Calculated properties

- gas-phase reaction Rh(Me-amd)(C2H4)2 → Rh(C2H4)2 + Me-amd, Me-amd: N,N'-dimethylacetamidinato: a collision-limit estimate on CCSD(T)//PBE0-D3(BJ) (remark: not checked against measurements; the program warned about an electronic state) log10 k∞ (s⁻¹), upper bound, 200 °C -18.0, log10 k∞ (s⁻¹), upper bound, 300 °C -11.3, log10 k∞ (s⁻¹), upper bound, 400 °C -6.7
- gas-phase reaction Sr(OAc)2 → Sr(OAc) + OAc: a collision-limit estimate on CCSD(T)//PBE0-D3(BJ) (remark: not checked against measurements; the program warned about an electronic state) log10 k∞ (s⁻¹), upper bound, 200 °C -40.1, log10 k∞ (s⁻¹), upper bound, 300 °C -29.7, log10 k∞ (s⁻¹), upper bound, 400 °C -22.4
- gas-phase reaction MgCp(OSiMe3) → MgCp + OSiMe3: a collision-limit estimate on PBE0-D3(BJ) (remark: not checked against measurements) log10 k∞ (s⁻¹), upper bound, 200 °C -32.5, log10 k∞ (s⁻¹), upper bound, 300 °C -23.6, log10 k∞ (s⁻¹), upper bound, 400 °C -17.3
- gas-phase reaction Ti(C5Me5)H3 → Ti(C5Me5)H2 + H: a collision-limit estimate on r2SCAN-D4//PBE0-D3(BJ) (remark: not checked against measurements; a structure keeps a stray imaginary mode) log10 k∞ (s⁻¹), upper bound, 200 °C -10.7, log10 k∞ (s⁻¹), upper bound, 300 °C -5.8, log10 k∞ (s⁻¹), upper bound, 400 °C -2.4
- gas-phase reaction [BMe2(OAc)]2 → 2 BMe2(OAc): a collision-limit estimate on PBE0-D3(BJ) (remark: not checked against measurements; at the collision or kT/h limit) log10 k∞ (s⁻¹), upper bound, 200 °C 13.0
- gas-phase reaction NiCl2(NH2Me) → NiCl2 + MeNH2: a collision-limit estimate on CCSD(T)//PBE0-D3(BJ) (remark: not checked against measurements; the program warned about an electronic state) log10 k∞ (s⁻¹), upper bound, 200 °C 1.7, log10 k∞ (s⁻¹), upper bound, 300 °C 4.4, log10 k∞ (s⁻¹), upper bound, 400 °C 6.2
- the gas-phase reaction TiCpF3 → TiCpF2 + F: a collision-limit estimate on PBE0-D3(BJ) (remark: not checked against measurements) log10 k∞ (s⁻¹), upper bound, 200 °C -38.0, log10 k∞ (s⁻¹), upper bound, 300 °C -28.3, log10 k∞ (s⁻¹), upper bound, 400 °C -21.5
- gas-phase reaction Zr(SiMe3)(OMe)3 → Zr(OMe)3 + SiMe3: a collision-limit estimate on CCSD(T)//PBE0-D3(BJ) (remark: not checked against measurements) log10 k∞ (s⁻¹), upper bound, 400 °C 0.0
- gas-phase reaction Ag(C5Me5) → Ag + C5Me5: a collision-limit estimate on r2SCAN-D4//PBE0-D3(BJ) (remark: not checked against measurements) log10 k∞ (s⁻¹), upper bound, 200 °C 4.1, log10 k∞ (s⁻¹), upper bound, 300 °C 6.2, log10 k∞ (s⁻¹), upper bound, 400 °C 7.7
- gas-phase reaction Cr(PF3)5 → Cr(PF3)4 + PF3: a collision-limit estimate on ωB97M-V//PBE0-D3(BJ) (remark: not checked against measurements) log10 k∞ (s⁻¹), upper bound, 200 °C 1.9, log10 k∞ (s⁻¹), upper bound, 300 °C 4.9, log10 k∞ (s⁻¹), upper bound, 400 °C 7.0
- gas-phase reaction Co(OAc)2 → Co(OAc) + OAc: a collision-limit estimate on CCSD(T)//PBE0-D3(BJ) (remark: not checked against measurements; the program warned about an electronic state) log10 k∞ (s⁻¹), upper bound, 200 °C -37.7, log10 k∞ (s⁻¹), upper bound, 300 °C -27.7, log10 k∞ (s⁻¹), upper bound, 400 °C -20.7
- the gas-phase reaction [Ca(NH2)2]2 → 2 Ca(NH2)2: a collision-limit estimate on PBE0-D3(BJ) (remark: not checked against measurements) log10 k∞ (s⁻¹), upper bound, 200 °C -13.1, log10 k∞ (s⁻¹), upper bound, 300 °C -7.5, log10 k∞ (s⁻¹), upper bound, 400 °C -3.6
- gas-phase reaction Mo(CO)5(PF3) → Mo(CO)4(PF3) + CO: a collision-limit estimate on r2SCAN-D4//PBE0-D3(BJ) (remark: not checked against measurements) log10 k∞ (s⁻¹), upper bound, 200 °C -0.9, log10 k∞ (s⁻¹), upper bound, 300 °C 2.4, log10 k∞ (s⁻¹), upper bound, 400 °C 4.8
- gas-phase reaction AlMeCl2(NHMe2) → AlMeCl2 + HNMe2: a collision-limit estimate on ωB97M(2)//PBE0-D3(BJ) (remark: not checked against measurements) log10 k∞ (s⁻¹), upper bound, 200 °C 1.9, log10 k∞ (s⁻¹), upper bound, 300 °C 4.8, log10 k∞ (s⁻¹), upper bound, 400 °C 6.9
- gas-phase reaction MoCl3(NMe2)2 → MoCl3(NMe2) + NMe2: a collision-limit estimate on CCSD(T)//PBE0-D3(BJ) (remark: not checked against measurements) log10 k∞ (s⁻¹), upper bound, 300 °C 0.1, log10 k∞ (s⁻¹), upper bound, 400 °C 2.9
- gas-phase reaction Mo(CO)5(PH3) → Mo(CO)5 + PH3: a collision-limit estimate on PBE0-D3(BJ) (remark: not checked against measurements) log10 k∞ (s⁻¹), upper bound, 200 °C 1.3, log10 k∞ (s⁻¹), upper bound, 300 °C 4.2, log10 k∞ (s⁻¹), upper bound, 400 °C 6.1
- the gas-phase reaction LaCp2I → LaCp2 + I: a collision-limit estimate on CCSD(T)//PBE0-D3(BJ) (remark: not checked against measurements; a large T1 diagnostic) log10 k∞ (s⁻¹), upper bound, 200 °C -27.7, log10 k∞ (s⁻¹), upper bound, 300 °C -19.9, log10 k∞ (s⁻¹), upper bound, 400 °C -14.4
- gas-phase reaction Zr(iPr)(OMe)3 → Zr(OMe)3 + iPr: a collision-limit estimate on PBE0-D3(BJ) (remark: not checked against measurements) log10 k∞ (s⁻¹), upper bound, 300 °C -2.6, log10 k∞ (s⁻¹), upper bound, 400 °C 0.7
- gas-phase reaction Pt(C5Me5)Me3 → PtMe3 + C5Me5: a collision-limit estimate on PBE0-D3(BJ) (remark: not checked against measurements) log10 k∞ (s⁻¹), upper bound, 200 °C -12.0, log10 k∞ (s⁻¹), upper bound, 300 °C -6.3, log10 k∞ (s⁻¹), upper bound, 400 °C -2.3
- gas-phase reaction [InMe2F]2 → 2 InMe2F: a collision-limit estimate on CCSD(T)//PBE0-D3(BJ) (remark: not checked against measurements) log10 k∞ (s⁻¹), upper bound, 200 °C -2.6, log10 k∞ (s⁻¹), upper bound, 300 °C 1.1
- gas-phase reaction Ta(NMe2) → Ta + NMe2: a collision-limit estimate on CCSD(T)//PBE0-D3(BJ) (remark: not checked against measurements; spin-orbit coupling is treated only roughly; the program warned about an electronic state) log10 k∞ (s⁻¹), upper bound, 200 °C -17.6, log10 k∞ (s⁻¹), upper bound, 300 °C -11.7, log10 k∞ (s⁻¹), upper bound, 400 °C -7.6
- gas-phase reaction AlMeCl2(OH2) → AlMeCl2 + H2O: a collision-limit estimate on PBE0-D3(BJ) (remark: not checked against measurements) log10 k∞ (s⁻¹), upper bound, 200 °C 6.9, log10 k∞ (s⁻¹), upper bound, 300 °C 8.7, log10 k∞ (s⁻¹), upper bound, 400 °C 9.9
- gas-phase reaction InMe2(SiCl3) → InMe2 + SiCl3: a collision-limit estimate on ωB97M-V//PBE0-D3(BJ) (remark: not checked against measurements) log10 k∞ (s⁻¹), upper bound, 200 °C -11.8, log10 k∞ (s⁻¹), upper bound, 300 °C -6.3, log10 k∞ (s⁻¹), upper bound, 400 °C -2.5
- the gas-phase reaction Ge(C5Me5)2 → Ge(C5Me5) + C5Me5: a collision-limit estimate on r2SCAN-D4//PBE0-D3(BJ) (remark: not checked against measurements) log10 k∞ (s⁻¹), upper bound, 200 °C -4.8, log10 k∞ (s⁻¹), upper bound, 300 °C -0.4, log10 k∞ (s⁻¹), upper bound, 400 °C 2.6
- gas-phase reaction ZrCl(OMe)3 → ZrCl(OMe)2 + OMe: a collision-limit estimate on CCSD(T)//PBE0-D3(BJ) (remark: not checked against measurements) log10 k∞ (s⁻¹), upper bound, 200 °C -33.5, log10 k∞ (s⁻¹), upper bound, 300 °C -24.2, log10 k∞ (s⁻¹), upper bound, 400 °C -17.7
- the gas-phase reaction W(CO)5(PF3) → W(CO)5 + PF3: a collision-limit estimate on ωB97M-V//PBE0-D3(BJ) (remark: not checked against measurements) log10 k∞ (s⁻¹), upper bound, 200 °C -1.2, log10 k∞ (s⁻¹), upper bound, 300 °C 2.3, log10 k∞ (s⁻¹), upper bound, 400 °C 4.7
- gas-phase reaction GaH2Me → GaH2 + Me: a collision-limit estimate on ωB97M-V//PBE0-D3(BJ) (remark: not checked against measurements) log10 k∞ (s⁻¹), upper bound, 200 °C -17.5, log10 k∞ (s⁻¹), upper bound, 300 °C -11.4, log10 k∞ (s⁻¹), upper bound, 400 °C -7.1
- gas-phase reaction InMe2(CF3) → InMe2 + CF3: a collision-limit estimate on ωB97M-V//PBE0-D3(BJ) (remark: not checked against measurements) log10 k∞ (s⁻¹), upper bound, 200 °C -12.5, log10 k∞ (s⁻¹), upper bound, 300 °C -7.1, log10 k∞ (s⁻¹), upper bound, 400 °C -3.3
- gas-phase reaction Ca(OMe)2 → Ca(OMe) + OMe: a collision-limit estimate on PBE0-D3(BJ) (remark: not checked against measurements) log10 k∞ (s⁻¹), upper bound, 200 °C -24.1, log10 k∞ (s⁻¹), upper bound, 300 °C -16.9, log10 k∞ (s⁻¹), upper bound, 400 °C -11.8
- the gas-phase reaction Hf(hmds)(OMe)3 → Hf(OMe)3 + hmds, hmds: bis(trimethylsilyl)amido: a collision-limit estimate on r2SCAN-D4//PBE0-D3(BJ) (remark: not checked against measurements) log10 k∞ (s⁻¹), upper bound, 200 °C -27.4, log10 k∞ (s⁻¹), upper bound, 300 °C -18.9, log10 k∞ (s⁻¹), upper bound, 400 °C -12.9
- the gas-phase reaction [Sr(OMe)2]2 → 2 Sr(OMe)2: a collision-limit estimate on CCSD(T)//PBE0-D3(BJ) (remark: not checked against measurements) log10 k∞ (s⁻¹), upper bound, 400 °C -0.2
- gas-phase reaction SnH3Ph → SnH3 + Ph: a collision-limit estimate on PBE0-D3(BJ) (remark: not checked against measurements) log10 k∞ (s⁻¹), upper bound, 200 °C -16.3, log10 k∞ (s⁻¹), upper bound, 300 °C -10.3, log10 k∞ (s⁻¹), upper bound, 400 °C -6.1